First-principles data

a shorted capacitor of polar (Pca21) Hf0.5Zr0.5O2 (001) between Mo(110) electrodes, 8 cation planes thick, ordered alloy, bcc Mo strained to fit the film, abrupt single-domain model, polarization counted from cubic fluorite, polarized from bottom to top, with one O vacancy between cation planes 3 and 4 from the bottom, on a site that is fourfold in the bulk, one per 79 Å², neutral cell, planes counted from the interface that the polarization points away from by r2SCAN+rVV10 (remark: not checked against measurements) -> average Bader charge of the cations in cation plane 7 2.66 e, average Bader charge of the cations in cation plane 8 2.27 e
short-circuited Pt(001)/PbTiO3(001)/Pt(001) capacitor with a tetragonal P4mm film, 17 cation planes thick, ending in TiO2, fcc Pt strained to fit the film, abrupt single-domain model, with Sn in place of all the outermost cations at its top interface, polarized toward the top interface, planes counted from the interface that the polarization points away from by r2SCAN+rVV10 (remark: not checked against measurements) -> average Bader charge of the cations in cation plane 7 2.27 e, average Bader charge of the cations in cation plane 8 1.42 e, average Bader charge of the cations in cation plane 9 2.27 e, average Bader charge of the cations in cation plane 10 1.42 e, average Bader charge of the cations in cation plane 11 2.27 e, average Bader charge of the cations in cation plane 12 1.42 e
a shorted capacitor of polar (Pca21) Hf0.5Zr0.5O2 (001) between Ti-ended TiN(111) electrodes, 8 cation planes thick, ordered alloy, rock-salt TiN strained to fit the film, abrupt single-domain model, polarization counted from cubic fluorite, with 1 O removed for each outermost cation at its top interface, polarized away from the top interface, planes counted from the interface that the polarization points away from by r2SCAN+rVV10 (remark: not checked against measurements; the film became distorted at an interface) -> average Bader charge of the cations in cation plane 7 2.54 e, average Bader charge of the cations in cation plane 8 1.97 e
a shorted capacitor of wurtzite Al0.67Sc0.33N (0001) between Pt(111) electrodes, 8 cation planes thick, ordered alloy with zigzag chains of the rarer cation, fcc Pt strained to fit the film, abrupt single-domain model, with 2/3 N added for each outermost cation at its top interface, polarized toward the top interface, planes counted from the interface that the polarization points away from by r2SCAN+rVV10 (remark: not checked against measurements) -> average Bader charge of the cations in cation plane 7 2.23 e, average Bader charge of the cations in cation plane 8 2.23 e